monoclinic zirconium tin sulfide (ZrSnS4) [P2/m, no. 10], under uniaxial strain of -2% in the [001] direction
functional: PET-OMAD-S+D3(BJ) (machine-learned potential)
strain energy per atom: 2.488 meV/atom
longitudinal stress in uniaxial tension (+) or compression (−): -1.969 GPa

In2BSb3 [P-3m1], +2% biaxial strain in the (11-20) plane, other dimensions held
functional: PET-OMAD-S (machine-learned potential)
strain energy per atom: 6.173 meV/atom
average in-plane stress (σxx + σyy)/2 (tensile > 0): 2.020 GPa

WMoS3Se [Cm], +4.5% shear strain between [001] and [010]
functional: GFN1-xTB (tight binding)
remark: doubtful: it relaxed to a cell whose proportions differ from the given one's by over 8%
strain energy per atom: 7.711 meV/atom
shear stress σs: 3.117 GPa

Mo2SSe3, atomically thin sheet, +2% in-plane uniaxial strain perpendicular to the shortest lattice vector, other dimensions fixed
functional: PBE
strain energy per atom: 4.239 meV/atom
σ2D (uniaxial, tensile positive): 2.111 N/m

TaNbCo4 [P-6m2], -1% biaxial strain in the (0001) plane
functional: PBEsol
remark: doubtful
strain energy per atom: 3.584 meV/atom

monoclinic Cd2Hg2Se3Te [Pm, no. 6], shear strain of +2.25% between the [100] and [001] directions
functional: Stillinger-Weber (force field)
strain energy per atom: 0.961 meV/atom
shear stress σs: 0.462 GPa

corundum-type In2O3 [R-3c], +2% biaxial strain in the (11-20) plane
functional: PBEsol
strain energy per atom: 6.899 meV/atom
average in-plane stress (σxx + σyy)/2 (tensile > 0): 4.377 GPa

monoclinic Sn4GeS3Te2 [Cm, no. 8], under uniaxial strain of +1.5% in the [010] direction
functional: PET-MAD-S 1.6 (machine-learned potential)
remark: doubtful: it relaxed to a cell whose proportions differ from the given one's by over 8%
strain energy per atom: 0.887 meV/atom
longitudinal stress in uniaxial tension (+) or compression (−): 0.672 GPa

monoclinic HfZrS2TeSe [Pm, no. 6], (001) biaxial strain, ε = -2.4%
functional: PBE+D3(BJ)
strain energy per atom: 11.16 meV/atom
average in-plane stress (σxx + σyy)/2 (tensile > 0): -2.940 GPa

anatase TiO2 [I41/amd, no. 141], (001) biaxial strain, ε = +3%
functional: PBE
strain energy per atom: 16.90 meV/atom
average in-plane stress (σxx + σyy)/2 (tensile > 0): 7.944 GPa

Sn5SiGe6 [P3m1], -3% biaxial strain in the (11-20) plane, other dimensions held
functional: MS2
remark: doubtful
strain energy per atom: 23.68 meV/atom

thortveitite-type Mg2As2O7 [C2/m, no. 12], under uniaxial strain of -0.8% in the [100] direction
functional: CHGNet 0.3.0 (machine-learned potential)
strain energy per atom: 0.209 meV/atom
longitudinal stress in uniaxial tension (+) or compression (−): -0.690 GPa

hexagonal LuFe6Ge3Si3 [P-6m2, no. 187], under uniaxial strain of +1.6% in the [0001] direction
functional: PBEsol
remark: doubtful
strain energy per atom: 2.829 meV/atom

Ga3PAs2 [Cm], -2.4% uniaxial strain along [001]
functional: SevenNet-l3i5 (machine-learned potential)
strain energy per atom: 3.068 meV/atom
longitudinal stress in uniaxial tension (+) or compression (−): -1.771 GPa

rhombohedral VNbCB [R3m, no. 160], +3% axial strain along [0001] at fixed cross-section
functional: PET-MAD-S 1.6 (machine-learned potential)
strain energy per atom: 13.95 meV/atom
longitudinal stress in uniaxial tension (+) or compression (−): 13.71 GPa

ZrTi3Si4 [Pm], -2% biaxial strain in the (001) plane
functional: PET-OMat-S (machine-learned potential)
strain energy per atom: 10.50 meV/atom
average in-plane stress (σxx + σyy)/2 (tensile > 0): -5.453 GPa